First-principles data

gaseous SiCpF3, name: (cyclopentadienyl)trifluorosilane by G0W0@ωB97X-D3(BJ)//ωB97X-D3(BJ) -> binding energy of occupied level 13 (counted from the highest, with levels of like energy grouped) 18.1 eV, binding energy of occupied level 14 (counted from the highest, with levels of like energy grouped) 18.4 eV, binding energy of occupied level 15 (counted from the highest, with levels of like energy grouped) 18.8 eV, binding energy of occupied level 16 (counted from the highest, with levels of like energy grouped) 20.0 eV
monoclinic InGaZnO4 (indium gallium zinc oxide) (No. 10), magnesium–lithium defect pair (Mg_Zn–Li_Zn), Ga and Zn ordered in rows, charge 0, spin 1/2, about C1 symmetry, nucleus: Ga with 5 O at 1.87 to 2.11 Å, 1.91 Å from the atom with the most spin by HSE (remark: the sign means little, as η is near 1) -> quadrupole coupling eQVzz/h of ⁶⁹Ga -13.0 MHz, field-gradient asymmetry η 0.98
GeO2 in the amorphous state, reaction Ge-O + NH3 → Ge-NH2 + H-O of one molecule with one Ge-O bond, one chosen typical bond, 1.76 Å, Ge under attack bonded to O at 1.74, 1.75, 1.76, 1.77 Å, leaving O with 2 Ge inclined 126° to the bond by PBE0-D3(BJ) on r²SCAN+rVV10 geometries (remark: a learned potential made the glass; the attacked bond doesn't fully break) -> computed gap of the cell at Γ (in the product) 5.65 eV
amorphous InGaO_x (In/Ga = 1/5), Ga atom (bonded to 5 O; 3.99 Å from the defect) at an O vacancy holding two H (charge +2; as one H on metal and a hydroxyl; the missing O was bonded to 3 Ga; nearest metals Ga at 1.8 Å, Ga at 2.1 Å, Ga at 2.1 Å, Ga at 3.1 Å and Ga at 3.6 Å) by HSE06 on r²SCAN geometries (remark: such values missed their lab check; a learned potential made the glass; the sign means little, as η is near 1) -> quadrupole coupling C_Q of ⁷¹Ga -13.1 MHz
α-cristobalite SiO2(101) with a surface NH2 density of 4.9 nm⁻², etch step (*O)3Si(NH2) + HF(g) → (*O)2SiF(NH2) + *OH (HF breaking the Si-O back bond, with a neighbouring group of the surface as the proton's relay), 1.63 nm² surface cell by r²SCAN+rVV10 (remark: the surface is metastable, as it has a lower form) -> highest occupied level of the slab (before the step, relative to vacuum) -5.93 eV, lowest unoccupied level of the slab (before the step, relative to vacuum) -0.50 eV, change in the cell's outward dipole (with the products adsorbed, from the surface before the step) -0.20 e Å
wurtzite GaN (P63mc), P on N's site next to a vacancy of N, net spin 0 μB at charge +1 and 1 μB at charge 0, in a metastable form at charge +1 by DD-r²SCAN -> transition level above valence band (+1/0) 2.88 eV, transition level below conduction band (+1/0) 0.81 eV
HfC (Fm-3m), cleavage on the (111) plane, cut between atomic planes 1.34 Å apart, with Hf outermost on one side and C on the other by r²SCAN (remark: r2SCAN probably overstates the clean faces' magnetism) -> largest atomic magnetic moment (at a rigid opening of 0.8 Å) 0.16 μB, largest atomic magnetic moment (at a rigid opening of 1.05 Å) 0.35 μB, largest atomic magnetic moment (at a rigid opening of 2.6 Å) 0.90 μB, largest atomic magnetic moment (at a rigid opening of 3.6 Å) 0.79 μB, largest atomic magnetic moment (rigidly separated, far apart) 0.96 μB
six-coordinate site of α-AlF3(01-12), ligand transfer F* + AlCl(CH3)2 → CH3* + AlFCl(CH3), which hands CH3 to a top Al atom (originally bonded to 6 F; already with 1 CH3 in place of as many F), 1.92 nm² surface cell by ωB97M-V//r²SCAN+rVV10 (remark: not checked against measurements) -> adsorption energy before reaction (negative if bound) -2.14 eV, reaction energy (from the separated reactants to the adsorbed products, before desorption) -0.49 eV, reaction energy (from the separated reactants to the separated products, in the surface's lowest form found) 1.15 eV
3C-carborundum, silicon-site copper (Cu_Si), total spin moment of 2 μB in the -1 charge state and 1 μB in the -2 charge state by HISS (remark: the spin is unsure; this method missed its lab check) -> transition level above valence band (-1/-2) 2.18 eV, transition level below conduction band (-1/-2) 0.58 eV
C2H5/Mo(110) with 1.7 preadsorbed C6H5C2H5 per nm², 1.75 nm² cell, PhEt: ethylbenzene by rev-vdW-DF2 (remark: the search may have missed a lower arrangement of the layer) -> net Bader charge on the adsorbate -0.54 e, work function change on adsorption -0.11 eV, highest harmonic wavenumber of the adsorbate 3006 cm-1
cubic Nb (columbium) (No. 229), migration of the fluorine interstitial, F2 atmosphere at 1 bar, treated as a dilute solid solution with no compound precipitation by PBEsol + harmonic transition-state theory on rescaled r²SCAN geometries and vibrations (remark: not checked against measurements; beyond the dilute limit, so only a formal value) -> log10 of the permeability in atoms/(m s) (100 °C) 33.7, log10 of the permeability in atoms/(m s) (400 °C) 26.7, log10 of the permeability in atoms/(m s) (800 °C) 23.5
rutile tin(IV) oxide, vacancy–zinc defect pair (V_O–Zn_Sn), charge +1, spin 1/2, about Cs symmetry, nucleus: Zn with 4 O at 1.93 to 2.07 Å, part of the defect, 2.3 Å from the atom with the most spin by HSE -> quadrupole coupling eQVzz/h of ⁶⁷Zn 26.7 MHz, field-gradient asymmetry η 0.34, net spin on the atom (in its Voronoi cell) -0.004 electrons, net s spin on the atom (in its PAW sphere) -0.001 electrons, net p spin on the atom (in its PAW sphere) -0.002 electrons
phosphorus vacancy near the interface of Al2O3 with the In-terminated (001) surface of InP, 1.9 Å into the InP from interface 2, the lower cation-terminated (001) face of InP against Al2O3, at a site bonded to 4 In by HSE (remark: one site in one model) -> net spin moment (charge state 0) 1 μB, shortest distance across the vacancy, In-In (charge state 0) 3.01 Å, largest Hirshfeld spin of one atom, on In (charge state 0) 0.25 μB
clean monoclinic ZrO2(-111) surface, C atom (in C3H5O2; bonded to 3 H and C) of reacted EtCOOH (split into C3H5O2 (on Zr) and H (on O)), at a coverage of 0.75/nm² by r²SCAN ΔSCF on r²SCAN+rVV10 geometries (remark: not checked against measurements; other products may be lower) -> core-level C 1s binding-energy shift (relative to C bonded to 3 H and C in gaseous EtCOOH) -0.86 eV, initial-state part of the C 1s shift (relative to C bonded to 3 H and C in gaseous EtCOOH) 0.23 eV, final-state (screening) part of the C 1s shift (relative to C bonded to 3 H and C in gaseous EtCOOH) -1.09 eV
gaseous InFCl, name: chlorofluoroindium by binary-encounter-Bethe (BEB) theory on Hartree-Fock orbitals with an ωB97M-V threshold (remark: this method missed its lab check) -> peak total electron-impact ionization cross section 7.66 Å²
second transition structure in the aqueous cleavage of the germanium-germanium bond of GeH(OH)2-GeH3 (a cluster model of germanium) by NH2O⁻, 3 further explicit waters, etchant at 1 mol/L, associative path; at this point: Ge-Ge breaks by ωB97M-V/SMD//B3LYP-D4 -> Ge-Ge Wiberg bond order (bond to the leaving group) 0.24, intrinsic atomic orbital charge on the central Ge 1.39 e, intrinsic atomic orbital charge on the leaving Ge -0.35 e
Al2O3(1-102) (α phase, clean surface), C atom (in C2H3O2; bonded to 2 O and C) of reacted acetic acid (split into C2H3O2 (on Al) and H (on O)), at a coverage of 0.82/nm² by r²SCAN on r²SCAN+rVV10 geometries (remark: other products may be lower; less sure, as electrons probably drifted into a level that the hole pulls down) -> Bader charge of C (with the core hole, counting its charge) 0.49 e, adsorbate's gain of Bader electrons with the core hole (which overstates the charge transfer) 0.25
the reaction NH3* → NH2* + H* on Ir(100) by optB88-vdW//rev-vdW-DF2 (remark: the same calculation in rev-vdW-DF2 missed its lab check) -> activation barrier from the adsorbed reactant 1.11 eV, energy of the transition state relative to the gas-phase reactant -0.25 eV
monoclinic hafnium(IV) oxide, tungsten–tin defect pair (W_Hf–Sn_Hf), charge 0, spin 1, about C1 symmetry, nucleus: Sn with 7 O at 2.03 to 2.35 Å, part of the defect, 3.41 Å from the atom with the most spin by PBEsol on HSE06 geometries (remark: the isotropic part lacks core polarization) -> isotropic ¹¹⁹Sn hyperfine coupling a -943 MHz, axial ¹¹⁹Sn hyperfine coupling b (A∥ = a + 2b) -4.75 MHz
Ge segregated to the coincidence interface between Mo(110) and Ru(0001), areal solute density 1/1.05 nm⁻², commensurate 15:16 surface cells, θ = 24.7°, ε(Ru) = 3%, 0.9% by r²SCAN (remark: this method missed its lab check; an idealized interface, with no sites tried inside the Ru) -> Rice-Wang change in the work of separation per solute atom (negative if embrittling) (solute on the Mo fracture surface) -1.06 eV, change in the work of separation per area (solute on the Mo fracture surface) -0.16 J/m²
gas-phase proton-transfer reaction SnHCl + H2 → SnH2 + HCl by r²SCAN-D4//ωB97X-D3(BJ) -> reaction enthalpy at 298 K 132.2 kJ/mol
interstitial molecular N2 in amorphous gallium zinc oxide (Ga:Zn = 1:5), relative to N2 in the gas phase, for EF at the conduction band minimum by HSE (remark: a learned potential made the glass; not checked against measurements; without dispersion) -> standard deviation over sites beside voids of the formation energy (charge 0) 0.38 eV
subsurface F_i beneath Si/Ti-terminated Ti5Si3(0001), most favorable subsurface site in the 2.15–4.3 Å depth range for the most weakly adsorbed atom at a coverage of 4.2 F atoms per nm² (2 per supercell), the rest left on the surface by BEEF-vdW on rescaled rev-vdW-DF2 geometries (remark: the same calculation in rev-vdW-DF2 missed its lab check on pure metals) -> energy relative to F on the surface 0.21 eV
Si–O bond cleavage in Si(OH)3-OH by F⁻ in aqueous solution, 6 additional explicit waters, etchant concentration 1 mol/L, associative mechanism, alternative to the lowest-energy path located by r²SCAN-D4/SMD//B3LYP-D4 (remark: this method missed its lab check) -> Gibbs energy barrier at 25 °C (largest rise from the reactants or any minimum reached first) 64.8 kJ/mol